Computed values

crystal; symmetry; theory; lattice constant a [Å]; lattice constant c [Å]; density [g/cm³]; mean distance to the nearest neighbour [Å]; shortest distance from Ge to its first shell of neighbours [Å]; longest distance from Ge to its first shell of neighbours [Å]
In6GeS; P-6m2, no. 187; GGA-PBE; 4.906; 12.23; 5.166; 2.756; 2.781; 2.833